{"formula": "AuNO2F6", "sg": "P2/m", "case": "under 1 GPa", "xc": "r2SCAN+D3(BJ)", "average volume per atom [Å³/atom]": 12}
{"formula": "intermetallic MnCoPtAu", "sg": "Pmmm", "xc": "PET-OMat-S (machine-learned potential)", "remark": "not the ground state", "average volume per atom [Å³/atom]": 15}
{"formula": "SrRh2GeP", "sg": "I4mm", "xc": "PET-OMAD-S (machine-learned potential)", "average volume per atom [Å³/atom]": 18}
{"formula": "molybdenum nickel phosphide (MoNi2P2)", "sg": "P-3m1", "xc": "mBEEF", "average volume per atom [Å³/atom]": 13}